Calculated properties

## BaFe(AsO$_{4}$)$_{2}$ [C2]
r²SCAN+U results
hole effective mass at 4° from the a axis: 2.0 m_e
hole effective mass along b: 7.9 m_e
hole effective mass at 4° from the normal to the ab plane: 11 m_e

## RbKH$_{2}$ [R$\bar{3}$m]
r2SCAN meta-GGA results
m* of holes parallel to the (001) plane: 1.5 m_e
hole effective mass along the c axis: 1.2 m_e

## K$_{6}$H$_{3}$ClF$_{2}$ [C2/m]
r2SCAN meta-GGA results
hole effective mass along b: 4.1 m_e
hole effective mass at 20° from [101]: 14 m_e

## Rb$_{2}$GeP$_{2}$ [Ibam]
r²SCAN+rVV10 results
hole effective mass along the c axis: 0.58 m_e
hole effective mass along b: 1.6 m_e
hole eff. mass (a direction): 3.1 m_e

## La$_{6}$ZnGe$_{2}$S$_{14}$ [P3]
r2SCAN meta-GGA results
m* of holes parallel to the (001) plane: 2.8 m_e
hole effective mass along the c axis: 0.77 m_e

## ZnMnRuO$_{6}$ [P4$_{2}$nm]
r²SCAN+U results
m* of holes parallel to the (001) plane: 3.8 m_e
hole effective mass along the c axis: 4.1 m_e

## ZrN$_{2}$I$_{4}$ [P$\bar{1}$]
r²SCAN+rVV10 results
hole eff. mass (a direction): 0.35 m_e
effective hole mass along a direction 10 degrees from the crystallographic b axis: 2.5 m_e
hole effective mass at 10° from the normal to the ab plane: 7.3 m_e

## C$_{12}$H$_{10}$Eu$_{2}$O$_{16}$ [P$\bar{1}$]
r²SCAN+rVV10 results
hole eff. mass (a direction): 1.4 m_e
hole effective mass m$_{h}$* at 15° from the b* axis: 28 m_e

## Cs5TaO4F2 [Amm2]
r²SCAN+rVV10 results
hole eff. mass (a direction): 1.6 m_e
hole effective mass along b: 29 m_e

## C$_{6}$H$_{15}$NO$_{4}$ [P$\bar{3}$]
r²SCAN+rVV10 results
m* of holes parallel to the (001) plane: 9.7 m_e
hole effective mass along the c axis: 7.3 m_e

## EuCm$_{3}$(PO$_{4}$)$_{4}$ [Cm]
r2SCAN meta-GGA results
hole effective mass at 11° from [101]: 11 m_e
hole effective mass at 11° from [10$\bar{1}$]: 36 m_e

## C2H8N2O7V2Zn2 [P21]
r²SCAN+U+rVV10 results
hole effective mass along b: 6.4 m_e
hole effective mass at 10° from the a axis: 11 m_e
hole effective mass at 10° from the normal to the ab plane: 35 m_e

## CsAuCl4 [C2/c]
r²SCAN+rVV10 results
hole mass 11° off the bc-plane normal: 1.8 m_e
hole effective mass along b: 3.1 m_e
m* of holes at 11° from the c-axis: 6.6 m_e

## Li$_{5}$Fe$_{2}$(CO$_{3}$)$_{2}$(PO$_{4}$)$_{2}$ [P1]
r²SCAN+U results
hole eff. mass (a direction): 5.9 m_e

## NaEu(SeO$_{4}$)$_{2}$ [P$\bar{1}$]
r2SCAN meta-GGA results
m* of holes at 10° from the c-axis: 5.8 m_e
hole effective mass at 20° from [110]: 14 m_e
hole effective mass at 13° from [1$\bar{1}$0]: 28 m_e

## Tl$_{2}$TeBr$_{2}$Cl$_{4}$ [I4/m]
r²SCAN+rVV10 results
m* of holes parallel to the (001) plane: 3.0 m_e
hole effective mass along the c axis: 1.2 m_e

## Ba$_{3}$InCmS$_{6}$ [R$\bar{3}$c]
r²SCAN+rVV10 results
m* of holes parallel to the (001) plane: 3.1 m_e
hole effective mass along the c axis: 1.9 m_e

## monoclinic Al2SnOCl6 [No. 14]
r²SCAN+rVV10 results
m* of holes at 8° from the c-axis: 15 m_e
hole effective mass along b: 17 m_e

## C$_{14}$H$_{16}$N$_{2}$O$_{2}$S [P$\bar{1}$]
r²SCAN+rVV10 results
hole effective mass at 8° from the a axis: 7.3 m_e
hole effective mass m$_{h}$* at 11° from the b* axis: 20 m_e
m* of holes at 10° from the c-axis: 34 m_e

## SrB$_{2}$Cl$_{8}$ [C2/c]
r²SCAN+rVV10 results
hole effective mass along b: 8.5 m_e
hole effective mass at 8° from the a axis: 40 m_e

## Ge$_{3}$As$_{2}$P [C2/m]
r²SCAN+rVV10 results
hole effective mass at 4° from the a axis: 0.15 m_e
hole effective mass along b: 0.72 m_e
hole effective mass at 4° from the normal to the ab plane: 2.7 m_e

## AlSiS [R$\bar{3}$m]
r²SCAN+rVV10 results
m* of holes parallel to the (001) plane: 0.30 m_e

## Mo2Sb2O11 [R-3m]
r²SCAN+rVV10 results
m* of holes parallel to the (001) plane: 2.4 m_e

## PrLuSe$_{3}$ [Cmcm]
r²SCAN+rVV10 results
hole effective mass along the c axis: 0.31 m_e
hole effective mass along b: 1.1 m_e
hole eff. mass (a direction): 1.2 m_e

## C$_{5}$H$_{3}$N$_{3}$ [P2$_{1}$2$_{1}$2$_{1}$]
r²SCAN+rVV10 results
hole effective mass along the c axis: 11 m_e
hole eff. mass (a direction): 22 m_e
hole effective mass along b: 22 m_e

## V$_{2}$(HPO$_{4}$)$_{3}$(PO$_{4}$) [P1]
r²SCAN+U results
hole effective mass at 7° from [1$\bar{1}$1]: 6.1 m_e
hole effective mass at 28° from the a axis: 14 m_e
hole effective mass at 12° from [111]: 40 m_e

## RbTl$_{2}$TaSe$_{4}$ [I$\bar{4}$2m]
r²SCAN+rVV10 results
m* of holes parallel to the (001) plane: 0.53 m_e
hole effective mass along the c axis: 1.4 m_e

## Ag4SiO4 [P42/n]
r2SCAN meta-GGA results
m* of holes parallel to the (001) plane: 1.2 m_e
hole effective mass along the c axis: 1.7 m_e

## Sc2OI3 [C2/m]
r²SCAN+rVV10 results
hole effective mass along b: 3.1 m_e
m* of holes at 3° from the c-axis: 27 m_e

## RbTl$_{2}$TmI$_{6}$ [R3]
r²SCAN+rVV10 results
m* of holes parallel to the (001) plane: 1.1 m_e
hole effective mass along the c axis: 3.5 m_e

## Cu$_{2}$ZrTeSe$_{2}$ [C2/m]
r2SCAN meta-GGA results
hole effective mass along b: 0.27 m_e
hole effective mass at 10° from [10$\bar{1}$]: 2.6 m_e
hole effective mass at 29° from the normal to the ab plane: 2.9 m_e

## AgAu(CN)$_{4}$ [P2/c]
r2SCAN meta-GGA results
hole effective mass at 8° from the a axis: 4.9 m_e
hole effective mass along b: 7.4 m_e
hole effective mass at 8° from the normal to the ab plane: 22 m_e